Simulation summary

* hafnium tungstate [C2/c]: r2SCAN+rVV10 r2SCAN-BTE κ$_l$ ∥ a at room temperature 3.01 W m⁻¹ K⁻¹, b-axis κ$_l$ at room temperature obtained by solving the BTE with the r²SCAN functional 2.56 W m⁻¹ K⁻¹, lattice contribution to the c-axis thermal conductivity at room temperature from Boltzmann transport theory at the r2SCAN level 3.31 W m⁻¹ K⁻¹, phonon MFP at 50% of cumulative κ$_L$ at room temperature from the Boltzmann transport equation with r2SCAN 10.2 nm, r2SCAN-BTE orientationally averaged lattice thermal conductivity at room temperature in the isotopically pure limit 2.97 W m⁻¹ K⁻¹, τ$_{4ph}$⁻¹/τ$_{tot}$⁻¹ for heat-carrying modes (r2SCAN-BTE, T = 300 K) 9.3 %
* CaMgGeO4 [Pnma]: r2SCAN+rVV10 r2SCAN-BTE κ$_l$ ∥ a at room temperature 5.66 W m⁻¹ K⁻¹, b-axis κ$_l$ at room temperature obtained by solving the BTE with the r²SCAN functional 8.09 W m⁻¹ K⁻¹, lattice contribution to the c-axis thermal conductivity at room temperature from Boltzmann transport theory at the r2SCAN level 8.73 W m⁻¹ K⁻¹, phonon MFP at 50% of cumulative κ$_L$ at room temperature from the Boltzmann transport equation with r2SCAN 47.8 nm, r2SCAN-BTE orientationally averaged lattice thermal conductivity at room temperature in the isotopically pure limit 7.63 W m⁻¹ K⁻¹, τ$_{4ph}$⁻¹/τ$_{tot}$⁻¹ for heat-carrying modes (r2SCAN-BTE, T = 300 K) 3.1 %
* LiNbO3-type ZnTiO3 [R3c]: r2SCAN meta-GGA r2SCAN-BTE κ$_l$ ∥ a at room temperature 5.12 W m⁻¹ K⁻¹, b-axis κ$_l$ at room temperature obtained by solving the BTE with the r²SCAN functional 5.12 W m⁻¹ K⁻¹, lattice contribution to the c-axis thermal conductivity at room temperature from Boltzmann transport theory at the r2SCAN level 5.65 W m⁻¹ K⁻¹, phonon MFP at 50% of cumulative κ$_L$ at room temperature from the Boltzmann transport equation with r2SCAN 33.6 nm, r2SCAN-BTE orientationally averaged lattice thermal conductivity at room temperature in the isotopically pure limit 5.33 W m⁻¹ K⁻¹, τ$_{4ph}$⁻¹/τ$_{tot}$⁻¹ for heat-carrying modes (r2SCAN-BTE, T = 300 K) 11.7 %
* Si$_8$Te$_7$S [R3m]: r2SCAN+rVV10 (remark: without scattering by electrons) r2SCAN-BTE κ$_l$ ∥ a at room temperature 3.12 W m⁻¹ K⁻¹, b-axis κ$_l$ at room temperature obtained by solving the BTE with the r²SCAN functional 3.12 W m⁻¹ K⁻¹, lattice contribution to the c-axis thermal conductivity at room temperature from Boltzmann transport theory at the r2SCAN level 2.48 W m⁻¹ K⁻¹, r2SCAN-BTE orientationally averaged lattice thermal conductivity at room temperature in the isotopically pure limit 2.93 W m⁻¹ K⁻¹, lattice thermal conductivity along the most conductive direction at room temperature (BTE, r2SCAN) 3.12 W m⁻¹ K⁻¹
* In$_2$BiAs [I$\bar{4}$2d]: r2SCAN+rVV10 (remark: without scattering by electrons) r2SCAN-BTE κ$_l$ ∥ a at room temperature 4.61 W m⁻¹ K⁻¹, b-axis κ$_l$ at room temperature obtained by solving the BTE with the r²SCAN functional 4.61 W m⁻¹ K⁻¹, lattice contribution to the c-axis thermal conductivity at room temperature from Boltzmann transport theory at the r2SCAN level 4.68 W m⁻¹ K⁻¹, r2SCAN-BTE orientationally averaged lattice thermal conductivity at room temperature in the isotopically pure limit 4.64 W m⁻¹ K⁻¹, lattice thermal conductivity along the most conductive direction at room temperature (BTE, r2SCAN) 4.68 W m⁻¹ K⁻¹
* CuAu-ordered GaAlAs$_2$: r2SCAN+rVV10 r2SCAN-BTE κ$_l$ ∥ a at room temperature 46.81 W m⁻¹ K⁻¹, b-axis κ$_l$ at room temperature obtained by solving the BTE with the r²SCAN functional 46.81 W m⁻¹ K⁻¹, lattice contribution to the c-axis thermal conductivity at room temperature from Boltzmann transport theory at the r2SCAN level 40.15 W m⁻¹ K⁻¹, phonon MFP at 50% of cumulative κ$_L$ at room temperature from the Boltzmann transport equation with r2SCAN 275.5 nm, r2SCAN-BTE orientationally averaged lattice thermal conductivity at room temperature in the isotopically pure limit 45.37 W m⁻¹ K⁻¹, τ$_{4ph}$⁻¹/τ$_{tot}$⁻¹ for heat-carrying modes (r2SCAN-BTE, T = 300 K) 10.0 %; vs experiment: Al0.5Ga0.5As (alloy, F-43m): thermal conductivity = 11 W/(m K) (alloy)
* BaCaGe [Pnma]: r2SCAN meta-GGA r2SCAN-BTE κ$_l$ ∥ a at room temperature 1.23 W m⁻¹ K⁻¹, b-axis κ$_l$ at room temperature obtained by solving the BTE with the r²SCAN functional 1.49 W m⁻¹ K⁻¹, lattice contribution to the c-axis thermal conductivity at room temperature from Boltzmann transport theory at the r2SCAN level 1.32 W m⁻¹ K⁻¹, phonon MFP at 50% of cumulative κ$_L$ at room temperature from the Boltzmann transport equation with r2SCAN 30.6 nm, r2SCAN-BTE orientationally averaged lattice thermal conductivity at room temperature in the isotopically pure limit 1.36 W m⁻¹ K⁻¹, τ$_{4ph}$⁻¹/τ$_{tot}$⁻¹ for heat-carrying modes (r2SCAN-BTE, T = 300 K) 7.3 %
* CuGa$_2$AsSe$_2$ [I$\bar{4}$m2]: r2SCAN meta-GGA r2SCAN-BTE κ$_l$ ∥ a at room temperature 10.79 W m⁻¹ K⁻¹, b-axis κ$_l$ at room temperature obtained by solving the BTE with the r²SCAN functional 10.79 W m⁻¹ K⁻¹, lattice contribution to the c-axis thermal conductivity at room temperature from Boltzmann transport theory at the r2SCAN level 7.16 W m⁻¹ K⁻¹, phonon MFP at 50% of cumulative κ$_L$ at room temperature from the Boltzmann transport equation with r2SCAN 123.1 nm, r2SCAN-BTE orientationally averaged lattice thermal conductivity at room temperature in the isotopically pure limit 9.72 W m⁻¹ K⁻¹, τ$_{4ph}$⁻¹/τ$_{tot}$⁻¹ for heat-carrying modes (r2SCAN-BTE, T = 300 K) 13.1 %
* CuHg2AlTe4 [Pmn21]: r2SCAN+rVV10 r2SCAN-BTE κ$_l$ ∥ a at room temperature 1.38 W m⁻¹ K⁻¹, b-axis κ$_l$ at room temperature obtained by solving the BTE with the r²SCAN functional 0.83 W m⁻¹ K⁻¹, lattice contribution to the c-axis thermal conductivity at room temperature from Boltzmann transport theory at the r2SCAN level 1.02 W m⁻¹ K⁻¹, phonon MFP at 50% of cumulative κ$_L$ at room temperature from the Boltzmann transport equation with r2SCAN 59.4 nm, r2SCAN-BTE orientationally averaged lattice thermal conductivity at room temperature in the isotopically pure limit 1.08 W m⁻¹ K⁻¹, τ$_{4ph}$⁻¹/τ$_{tot}$⁻¹ for heat-carrying modes (r2SCAN-BTE, T = 300 K) 26.0 %
* Y2SiTe [R-3m]: r2SCAN meta-GGA (remark: without scattering by electrons; metallic, and in good metals electrons carry most of the heat; the lattice part leaves out scattering by electrons, so may be too high) r2SCAN-BTE κ$_l$ ∥ a at room temperature 12.68 W m⁻¹ K⁻¹, b-axis κ$_l$ at room temperature obtained by solving the BTE with the r²SCAN functional 12.68 W m⁻¹ K⁻¹, lattice contribution to the c-axis thermal conductivity at room temperature from Boltzmann transport theory at the r2SCAN level 13.55 W m⁻¹ K⁻¹, r2SCAN-BTE orientationally averaged lattice thermal conductivity at room temperature in the isotopically pure limit 13.73 W m⁻¹ K⁻¹, lattice thermal conductivity along the most conductive direction at room temperature (BTE, r2SCAN) 13.55 W m⁻¹ K⁻¹
* hexagonal dysprosium indate: r2SCAN meta-GGA r2SCAN-BTE κ$_l$ ∥ a at room temperature 11.62 W m⁻¹ K⁻¹, b-axis κ$_l$ at room temperature obtained by solving the BTE with the r²SCAN functional 11.62 W m⁻¹ K⁻¹, lattice contribution to the c-axis thermal conductivity at room temperature from Boltzmann transport theory at the r2SCAN level 13.46 W m⁻¹ K⁻¹, phonon MFP at 50% of cumulative κ$_L$ at room temperature from the Boltzmann transport equation with r2SCAN 141.3 nm, r2SCAN-BTE orientationally averaged lattice thermal conductivity at room temperature in the isotopically pure limit 12.40 W m⁻¹ K⁻¹, τ$_{4ph}$⁻¹/τ$_{tot}$⁻¹ for heat-carrying modes (r2SCAN-BTE, T = 300 K) 3.6 %
* LuZn$_3$N$_3$ [P6$_3$/mmc]: r2SCAN meta-GGA r2SCAN-BTE κ$_l$ ∥ a at room temperature 7.53 W m⁻¹ K⁻¹, b-axis κ$_l$ at room temperature obtained by solving the BTE with the r²SCAN functional 7.53 W m⁻¹ K⁻¹, lattice contribution to the c-axis thermal conductivity at room temperature from Boltzmann transport theory at the r2SCAN level 5.25 W m⁻¹ K⁻¹, phonon MFP at 50% of cumulative κ$_L$ at room temperature from the Boltzmann transport equation with r2SCAN 16.6 nm, r2SCAN-BTE orientationally averaged lattice thermal conductivity at room temperature in the isotopically pure limit 7.04 W m⁻¹ K⁻¹, τ$_{4ph}$⁻¹/τ$_{tot}$⁻¹ for heat-carrying modes (r2SCAN-BTE, T = 300 K) 7.5 %
* Sr$_2$Bi$_2$Se$_5$ [P$\bar{3}$m1]: r2SCAN+rVV10 r2SCAN-BTE κ$_l$ ∥ a at room temperature 2.57 W m⁻¹ K⁻¹, b-axis κ$_l$ at room temperature obtained by solving the BTE with the r²SCAN functional 2.57 W m⁻¹ K⁻¹, lattice contribution to the c-axis thermal conductivity at room temperature from Boltzmann transport theory at the r2SCAN level 0.75 W m⁻¹ K⁻¹, phonon MFP at 50% of cumulative κ$_L$ at room temperature from the Boltzmann transport equation with r2SCAN 15.4 nm, r2SCAN-BTE orientationally averaged lattice thermal conductivity at room temperature in the isotopically pure limit 1.98 W m⁻¹ K⁻¹, τ$_{4ph}$⁻¹/τ$_{tot}$⁻¹ for heat-carrying modes (r2SCAN-BTE, T = 300 K) 8.0 %
* Nd$_2$Ta$_2$O$_7$Cl$_2$ [C2/m]: r2SCAN meta-GGA r2SCAN-BTE κ$_l$ ∥ a at room temperature 4.38 W m⁻¹ K⁻¹, b-axis κ$_l$ at room temperature obtained by solving the BTE with the r²SCAN functional 10.80 W m⁻¹ K⁻¹, lattice contribution to the c-axis thermal conductivity at room temperature from Boltzmann transport theory at the r2SCAN level 4.45 W m⁻¹ K⁻¹, phonon MFP at 50% of cumulative κ$_L$ at room temperature from the Boltzmann transport equation with r2SCAN 28.0 nm, r2SCAN-BTE orientationally averaged lattice thermal conductivity at room temperature in the isotopically pure limit 6.48 W m⁻¹ K⁻¹, τ$_{4ph}$⁻¹/τ$_{tot}$⁻¹ for heat-carrying modes (r2SCAN-BTE, T = 300 K) 5.0 %
* MgHgZn$_2$Te$_4$ [I$\bar{4}$2m]: r2SCAN+rVV10 r2SCAN-BTE κ$_l$ ∥ a at room temperature 2.38 W m⁻¹ K⁻¹, b-axis κ$_l$ at room temperature obtained by solving the BTE with the r²SCAN functional 2.38 W m⁻¹ K⁻¹, lattice contribution to the c-axis thermal conductivity at room temperature from Boltzmann transport theory at the r2SCAN level 1.83 W m⁻¹ K⁻¹, phonon MFP at 50% of cumulative κ$_L$ at room temperature from the Boltzmann transport equation with r2SCAN 41.3 nm, r2SCAN-BTE orientationally averaged lattice thermal conductivity at room temperature in the isotopically pure limit 2.23 W m⁻¹ K⁻¹, τ$_{4ph}$⁻¹/τ$_{tot}$⁻¹ for heat-carrying modes (r2SCAN-BTE, T = 300 K) 26.0 %
* LaSnBO$_5$ [P3$_1$]: r2SCAN meta-GGA r2SCAN-BTE κ$_l$ ∥ a at room temperature 1.35 W m⁻¹ K⁻¹, b-axis κ$_l$ at room temperature obtained by solving the BTE with the r²SCAN functional 1.35 W m⁻¹ K⁻¹, lattice contribution to the c-axis thermal conductivity at room temperature from Boltzmann transport theory at the r2SCAN level 2.46 W m⁻¹ K⁻¹, phonon MFP at 50% of cumulative κ$_L$ at room temperature from the Boltzmann transport equation with r2SCAN 14.9 nm, r2SCAN-BTE orientationally averaged lattice thermal conductivity at room temperature in the isotopically pure limit 1.73 W m⁻¹ K⁻¹, τ$_{4ph}$⁻¹/τ$_{tot}$⁻¹ for heat-carrying modes (r2SCAN-BTE, T = 300 K) 14.8 %
* ilmenite-type LiAsO3 [R-3]: r2SCAN meta-GGA r2SCAN-BTE κ$_l$ ∥ a at room temperature 28.55 W m⁻¹ K⁻¹, b-axis κ$_l$ at room temperature obtained by solving the BTE with the r²SCAN functional 28.55 W m⁻¹ K⁻¹, lattice contribution to the c-axis thermal conductivity at room temperature from Boltzmann transport theory at the r2SCAN level 7.30 W m⁻¹ K⁻¹, phonon MFP at 50% of cumulative κ$_L$ at room temperature from the Boltzmann transport equation with r2SCAN 56.1 nm, r2SCAN-BTE orientationally averaged lattice thermal conductivity at room temperature in the isotopically pure limit 21.58 W m⁻¹ K⁻¹, τ$_{4ph}$⁻¹/τ$_{tot}$⁻¹ for heat-carrying modes (r2SCAN-BTE, T = 300 K) 6.3 %
* Zn$_5$Te$_4$Se [P3m1]: r2SCAN meta-GGA r2SCAN-BTE κ$_l$ ∥ a at room temperature 9.93 W m⁻¹ K⁻¹, b-axis κ$_l$ at room temperature obtained by solving the BTE with the r²SCAN functional 9.93 W m⁻¹ K⁻¹, lattice contribution to the c-axis thermal conductivity at room temperature from Boltzmann transport theory at the r2SCAN level 7.29 W m⁻¹ K⁻¹, phonon MFP at 50% of cumulative κ$_L$ at room temperature from the Boltzmann transport equation with r2SCAN 136.9 nm, r2SCAN-BTE orientationally averaged lattice thermal conductivity at room temperature in the isotopically pure limit 9.35 W m⁻¹ K⁻¹, τ$_{4ph}$⁻¹/τ$_{tot}$⁻¹ for heat-carrying modes (r2SCAN-BTE, T = 300 K) 13.9 %
* ZnHfN$_2$ [P3m1]: r2SCAN meta-GGA r2SCAN-BTE κ$_l$ ∥ a at room temperature 9.48 W m⁻¹ K⁻¹, b-axis κ$_l$ at room temperature obtained by solving the BTE with the r²SCAN functional 9.48 W m⁻¹ K⁻¹, lattice contribution to the c-axis thermal conductivity at room temperature from Boltzmann transport theory at the r2SCAN level 7.05 W m⁻¹ K⁻¹, phonon MFP at 50% of cumulative κ$_L$ at room temperature from the Boltzmann transport equation with r2SCAN 32.8 nm, r2SCAN-BTE orientationally averaged lattice thermal conductivity at room temperature in the isotopically pure limit 8.78 W m⁻¹ K⁻¹, τ$_{4ph}$⁻¹/τ$_{tot}$⁻¹ for heat-carrying modes (r2SCAN-BTE, T = 300 K) 8.7 %
* CdAlSbSe [R3m]: r2SCAN meta-GGA r2SCAN-BTE κ$_l$ ∥ a at room temperature 9.24 W m⁻¹ K⁻¹, b-axis κ$_l$ at room temperature obtained by solving the BTE with the r²SCAN functional 9.24 W m⁻¹ K⁻¹, lattice contribution to the c-axis thermal conductivity at room temperature from Boltzmann transport theory at the r2SCAN level 7.64 W m⁻¹ K⁻¹, phonon MFP at 50% of cumulative κ$_L$ at room temperature from the Boltzmann transport equation with r2SCAN 75.7 nm, r2SCAN-BTE orientationally averaged lattice thermal conductivity at room temperature in the isotopically pure limit 8.89 W m⁻¹ K⁻¹, τ$_{4ph}$⁻¹/τ$_{tot}$⁻¹ for heat-carrying modes (r2SCAN-BTE, T = 300 K) 17.5 %
* YSb$_3$Te$_6$ [P2$_1$/m]: r2SCAN+rVV10 r2SCAN-BTE κ$_l$ ∥ a at room temperature 0.64 W m⁻¹ K⁻¹, b-axis κ$_l$ at room temperature obtained by solving the BTE with the r²SCAN functional 1.46 W m⁻¹ K⁻¹, lattice contribution to the c-axis thermal conductivity at room temperature from Boltzmann transport theory at the r2SCAN level 0.47 W m⁻¹ K⁻¹, phonon MFP at 50% of cumulative κ$_L$ at room temperature from the Boltzmann transport equation with r2SCAN 17.7 nm, r2SCAN-BTE orientationally averaged lattice thermal conductivity at room temperature in the isotopically pure limit 0.85 W m⁻¹ K⁻¹, τ$_{4ph}$⁻¹/τ$_{tot}$⁻¹ for heat-carrying modes (r2SCAN-BTE, T = 300 K) 6.4 %
* chalcopyrite CdSnP2 [I-42d]: r2SCAN+rVV10 r2SCAN-BTE κ$_l$ ∥ a at room temperature 16.57 W m⁻¹ K⁻¹, b-axis κ$_l$ at room temperature obtained by solving the BTE with the r²SCAN functional 16.57 W m⁻¹ K⁻¹, lattice contribution to the c-axis thermal conductivity at room temperature from Boltzmann transport theory at the r2SCAN level 16.92 W m⁻¹ K⁻¹, phonon MFP at 50% of cumulative κ$_L$ at room temperature from the Boltzmann transport equation with r2SCAN 312.0 nm, r2SCAN-BTE orientationally averaged lattice thermal conductivity at room temperature in the isotopically pure limit 17.44 W m⁻¹ K⁻¹, τ$_{4ph}$⁻¹/τ$_{tot}$⁻¹ for heat-carrying modes (r2SCAN-BTE, T = 300 K) 18.8 %; vs experiment: thermal conductivity = 14 W/(m K) (chalcopyrite, 300 K)
* pseudobrookite-type magnesium dititanate: r2SCAN meta-GGA r2SCAN-BTE κ$_l$ ∥ a at room temperature 10.86 W m⁻¹ K⁻¹, b-axis κ$_l$ at room temperature obtained by solving the BTE with the r²SCAN functional 9.18 W m⁻¹ K⁻¹, lattice contribution to the c-axis thermal conductivity at room temperature from Boltzmann transport theory at the r2SCAN level 9.61 W m⁻¹ K⁻¹, phonon MFP at 50% of cumulative κ$_L$ at room temperature from the Boltzmann transport equation with r2SCAN 69.3 nm, r2SCAN-BTE orientationally averaged lattice thermal conductivity at room temperature in the isotopically pure limit 9.92 W m⁻¹ K⁻¹, τ$_{4ph}$⁻¹/τ$_{tot}$⁻¹ for heat-carrying modes (r2SCAN-BTE, T = 300 K) 7.6 %
* α-trizinc divanadate: r2SCAN meta-GGA r2SCAN-BTE κ$_l$ ∥ a at room temperature 3.05 W m⁻¹ K⁻¹, b-axis κ$_l$ at room temperature obtained by solving the BTE with the r²SCAN functional 3.03 W m⁻¹ K⁻¹, lattice contribution to the c-axis thermal conductivity at room temperature from Boltzmann transport theory at the r2SCAN level 3.81 W m⁻¹ K⁻¹, phonon MFP at 50% of cumulative κ$_L$ at room temperature from the Boltzmann transport equation with r2SCAN 32.5 nm, r2SCAN-BTE orientationally averaged lattice thermal conductivity at room temperature in the isotopically pure limit 3.31 W m⁻¹ K⁻¹, τ$_{4ph}$⁻¹/τ$_{tot}$⁻¹ for heat-carrying modes (r2SCAN-BTE, T = 300 K) 9.5 %
* ThRu$_2$P$_2$ [Pnma]: r2SCAN meta-GGA r2SCAN-BTE κ$_l$ ∥ a at room temperature 8.32 W m⁻¹ K⁻¹, b-axis κ$_l$ at room temperature obtained by solving the BTE with the r²SCAN functional 10.95 W m⁻¹ K⁻¹, lattice contribution to the c-axis thermal conductivity at room temperature from Boltzmann transport theory at the r2SCAN level 7.30 W m⁻¹ K⁻¹, phonon MFP at 50% of cumulative κ$_L$ at room temperature from the Boltzmann transport equation with r2SCAN 83.6 nm, r2SCAN-BTE orientationally averaged lattice thermal conductivity at room temperature in the isotopically pure limit 8.97 W m⁻¹ K⁻¹, τ$_{4ph}$⁻¹/τ$_{tot}$⁻¹ for heat-carrying modes (r2SCAN-BTE, T = 300 K) 1.9 %
* CdZn$_3$S$_4$ [P$\bar{4}$3m]: r2SCAN+rVV10 r2SCAN-BTE κ$_l$ ∥ a at room temperature 14.66 W m⁻¹ K⁻¹, b-axis κ$_l$ at room temperature obtained by solving the BTE with the r²SCAN functional 14.66 W m⁻¹ K⁻¹, lattice contribution to the c-axis thermal conductivity at room temperature from Boltzmann transport theory at the r2SCAN level 14.66 W m⁻¹ K⁻¹, phonon MFP at 50% of cumulative κ$_L$ at room temperature from the Boltzmann transport equation with r2SCAN 202.1 nm, r2SCAN-BTE orientationally averaged lattice thermal conductivity at room temperature in the isotopically pure limit 15.47 W m⁻¹ K⁻¹, τ$_{4ph}$⁻¹/τ$_{tot}$⁻¹ for heat-carrying modes (r2SCAN-BTE, T = 300 K) 20.8 %
* NdBiO$_3$ [R3c]: r2SCAN meta-GGA r2SCAN-BTE κ$_l$ ∥ a at room temperature 3.34 W m⁻¹ K⁻¹, b-axis κ$_l$ at room temperature obtained by solving the BTE with the r²SCAN functional 3.34 W m⁻¹ K⁻¹, lattice contribution to the c-axis thermal conductivity at room temperature from Boltzmann transport theory at the r2SCAN level 2.68 W m⁻¹ K⁻¹, phonon MFP at 50% of cumulative κ$_L$ at room temperature from the Boltzmann transport equation with r2SCAN 23.2 nm, r2SCAN-BTE orientationally averaged lattice thermal conductivity at room temperature in the isotopically pure limit 3.13 W m⁻¹ K⁻¹, τ$_{4ph}$⁻¹/τ$_{tot}$⁻¹ for heat-carrying modes (r2SCAN-BTE, T = 300 K) 9.0 %
* MgSn(BO$_3$)$_2$ [R$\bar{3}$]: r2SCAN meta-GGA r2SCAN-BTE κ$_l$ ∥ a at room temperature 17.65 W m⁻¹ K⁻¹, b-axis κ$_l$ at room temperature obtained by solving the BTE with the r²SCAN functional 17.65 W m⁻¹ K⁻¹, lattice contribution to the c-axis thermal conductivity at room temperature from Boltzmann transport theory at the r2SCAN level 12.16 W m⁻¹ K⁻¹, phonon MFP at 50% of cumulative κ$_L$ at room temperature from the Boltzmann transport equation with r2SCAN 58.6 nm, r2SCAN-BTE orientationally averaged lattice thermal conductivity at room temperature in the isotopically pure limit 16.56 W m⁻¹ K⁻¹, τ$_{4ph}$⁻¹/τ$_{tot}$⁻¹ for heat-carrying modes (r2SCAN-BTE, T = 300 K) 3.1 %
* Ra$_2$Si [Pnma]: r2SCAN meta-GGA r2SCAN-BTE κ$_l$ ∥ a at room temperature 0.81 W m⁻¹ K⁻¹, b-axis κ$_l$ at room temperature obtained by solving the BTE with the r²SCAN functional 0.85 W m⁻¹ K⁻¹, lattice contribution to the c-axis thermal conductivity at room temperature from Boltzmann transport theory at the r2SCAN level 0.76 W m⁻¹ K⁻¹, phonon MFP at 50% of cumulative κ$_L$ at room temperature from the Boltzmann transport equation with r2SCAN 12.2 nm, r2SCAN-BTE orientationally averaged lattice thermal conductivity at room temperature in the isotopically pure limit 0.81 W m⁻¹ K⁻¹, τ$_{4ph}$⁻¹/τ$_{tot}$⁻¹ for heat-carrying modes (r2SCAN-BTE, T = 300 K) 9.7 %
* Ti$_5$Al$_2$CN$_2$ [R$\bar{3}$m]: r2SCAN meta-GGA (remark: without scattering by electrons; metallic, and in good metals electrons carry most of the heat; the lattice part leaves out scattering by electrons, so may be too high) r2SCAN-BTE κ$_l$ ∥ a at room temperature 33.75 W m⁻¹ K⁻¹, b-axis κ$_l$ at room temperature obtained by solving the BTE with the r²SCAN functional 33.75 W m⁻¹ K⁻¹, lattice contribution to the c-axis thermal conductivity at room temperature from Boltzmann transport theory at the r2SCAN level 13.56 W m⁻¹ K⁻¹, r2SCAN-BTE orientationally averaged lattice thermal conductivity at room temperature in the isotopically pure limit 28.87 W m⁻¹ K⁻¹, lattice thermal conductivity along the most conductive direction at room temperature (BTE, r2SCAN) 33.75 W m⁻¹ K⁻¹
* Ba3ThTe7 [Imm2]: r2SCAN+rVV10 r2SCAN-BTE κ$_l$ ∥ a at room temperature 0.80 W m⁻¹ K⁻¹, b-axis κ$_l$ at room temperature obtained by solving the BTE with the r²SCAN functional 0.58 W m⁻¹ K⁻¹, lattice contribution to the c-axis thermal conductivity at room temperature from Boltzmann transport theory at the r2SCAN level 0.65 W m⁻¹ K⁻¹, phonon MFP at 50% of cumulative κ$_L$ at room temperature from the Boltzmann transport equation with r2SCAN 12.6 nm, r2SCAN-BTE orientationally averaged lattice thermal conductivity at room temperature in the isotopically pure limit 0.68 W m⁻¹ K⁻¹, τ$_{4ph}$⁻¹/τ$_{tot}$⁻¹ for heat-carrying modes (r2SCAN-BTE, T = 300 K) 12.5 %
* Cs$_2$GeSe$_3$ [C2/m]: r2SCAN+rVV10 r2SCAN-BTE κ$_l$ ∥ a at room temperature 0.31 W m⁻¹ K⁻¹, b-axis κ$_l$ at room temperature obtained by solving the BTE with the r²SCAN functional 0.65 W m⁻¹ K⁻¹, lattice contribution to the c-axis thermal conductivity at room temperature from Boltzmann transport theory at the r2SCAN level 0.32 W m⁻¹ K⁻¹, phonon MFP at 50% of cumulative κ$_L$ at room temperature from the Boltzmann transport equation with r2SCAN 5.5 nm, r2SCAN-BTE orientationally averaged lattice thermal conductivity at room temperature in the isotopically pure limit 0.46 W m⁻¹ K⁻¹, τ$_{4ph}$⁻¹/τ$_{tot}$⁻¹ for heat-carrying modes (r2SCAN-BTE, T = 300 K) 26.0 %